Computed values

DFT (PBE) gives tetragonal Pb2 S3 Sn1 [I4/mmm, #139] an atomic volume of 26.5 Å^3/atom.